{"formula": "a-InGaZnO4 at a low density of 5.53 g/cm³", "case": "O atom (bonded to 2 In and 1 Zn; 3.87 Å from the defect) at an O vacancy (charge +2; the missing O was bonded to 2 In and 1 Zn; nearest metals Zn at 2.8 Å, In at 2.9 Å, Zn at 3.2 Å, In at 3.3 Å and Ga at 3.6 Å)", "xc": "HSE06 on r2SCAN geometries", "remark": "such values missed their lab check; a learned potential made the glass", "¹⁷O QCC (C_Q) [MHz]": -3.78}